{"compound": "SrLaPt2Ga2", "space_group": "P-3m1", "method": "MACE-MPA-0 (machine-learned potential)", "formation energy from the elements [eV per atom]": -0.93}
{"compound": "ZnAlNO", "space_group": "Pca2_1", "method": "PBEsol+D3", "remark": "doubtful: it includes the strain energy of another functional's geometry", "formation energy from the elements [eV per atom]": -1.67}
{"compound": "MgVGe", "space_group": "P4/nmm", "method": "SevenNet-l3i5 (machine-learned potential)", "formation energy from the elements [eV per atom]": -0.20}
{"compound": "W4Se5STe2", "space_group": "P1", "method": "MACE-MPA-0+D3(BJ) (machine-learned potential)", "formation energy from the elements [eV per atom]": -0.49}
{"compound": "Sc3MoRu2", "space_group": "P4/mmm", "method": "RPA@r2SCAN", "formation energy from the elements [eV per atom]": -0.23}
{"compound": "Rb2PdO2", "space_group": "Cmc2_1", "method": "PBEsol", "formation energy from the elements [eV per atom]": -1.01}
{"compound": "Rb2LaBiS4", "space_group": "P2/m", "method": "LDA", "formation energy from the elements [eV per atom]": -1.44}
{"compound": "Ir2InGe", "space_group": "P4/mmm", "method": "MS-PBEl", "formation energy from the elements [eV per atom]": -0.11}
{"compound": "Li2BaS2", "space_group": "I4/mmm", "method": "PBEsol", "formation energy from the elements [eV per atom]": -1.66}
{"compound": "HfMoSe2Te2", "space_group": "P3m1", "method": "rVV10", "formation energy from the elements [eV per atom]": -0.54}
{"compound": "In2Al5Sb7", "space_group": "I-4m2", "method": "PET-OMat-S+D3(BJ) (machine-learned potential)", "formation energy from the elements [eV per atom]": -0.04}
{"compound": "CaGa2Al2", "space_group": "P4/nmm", "method": "r2SCAN+SOC", "formation energy from the elements [eV per atom]": -0.37}
{"compound": "LaNbS4", "space_group": "C2/c", "method": "vdW-DF3-opt1", "remark": "doubtful: it includes the strain energy of another functional's geometry", "formation energy from the elements [eV per atom]": -1.55}
{"compound": "RuRhGa2", "space_group": "P4/mmm", "method": "vdW-DF3-opt1", "formation energy from the elements [eV per atom]": -0.51}
{"compound": "theta-Al2Cu", "space_group": "I4/mcm", "method": "vdW-DF-C09", "formation energy from the elements [eV per atom]": -0.16, "lab value": "formation enthalpy -40.2 kJ/mol (θ)"}
{"compound": "Cd4PbS4Se", "space_group": "R3m", "method": "PBEsol", "formation energy from the elements [eV per atom]": -0.55}
{"compound": "ZrMoS4", "space_group": "Pmmn", "method": "vdW-DF2", "remark": "doubtful: it includes the strain energy of another functional's geometry", "formation energy from the elements [eV per atom]": -1.18}
{"compound": "Sc2RuFe", "space_group": "P4/mmm", "method": "RPA@PBEsol", "remark": "doubtful: it includes the strain energy of another functional's geometry", "formation energy from the elements [eV per atom]": -0.26}
{"compound": "CdZn3Se3Te", "space_group": "R3m", "method": "r2SCAN+rVV10", "formation energy from the elements [eV per atom]": -0.70}
{"compound": "ordered CdSe0.125Te0.875", "space_group": "P-4m2", "method": "r²SCAN", "formation energy from the elements [eV per atom]": -0.59}
{"compound": "BSe", "space_group": "Fmm2", "method": "r2SCAN+rVV10", "formation energy from the elements [eV per atom]": -0.20}
{"compound": "BaSr3Ga4Si4", "space_group": "P-6m2", "method": "HSE06", "formation energy from the elements [eV per atom]": -0.48}
{"compound": "BaCdAsH", "space_group": "P4/nmm", "method": "PET-MAD-S 1.6 (machine-learned potential)", "formation energy from the elements [eV per atom]": -0.77}
{"compound": "In2S2Se", "space_group": "Imm2", "method": "PBEsol", "formation energy from the elements [eV per atom]": -0.52}
{"compound": "HfPdGe", "space_group": "P-6m2", "method": "SCAN+rVV10", "formation energy from the elements [eV per atom]": -0.86}
{"compound": "TiMn2Ga", "space_group": "Fm-3m", "method": "OFR2", "remark": "doubtful", "formation energy from the elements [eV per atom]": -0.32}
{"compound": "LaCu2InO4", "space_group": "P-3m1", "method": "r2SCAN+D3(BJ)-ATM", "formation energy from the elements [eV per atom]": -1.81}
{"compound": "MnAu2", "space_group": "I4/mmm", "method": "LDA", "formation energy from the elements [eV per atom]": 0.08}
{"compound": "Sn3CdO4", "space_group": "Amm2", "method": "rVV10", "formation energy from the elements [eV per atom]": -1.30}
{"compound": "ordered Ta1.25Nb0.75Pt", "space_group": "I4mm", "method": "PBEsol", "formation energy from the elements [eV per atom]": -0.43}
{"compound": "CsKSe", "space_group": "P4/nmm", "method": "r2SCAN+rVV10", "remark": "doubtful: it includes the strain energy of another functional's geometry", "formation energy from the elements [eV per atom]": -1.31}
{"compound": "Pb2CuS3", "space_group": "Immm", "method": "HSE06", "formation energy from the elements [eV per atom]": -0.35}